Computed values

With PBEsol, we obtain for F6PbPt (R-3m) a volume per atom of 14 Å3/atom.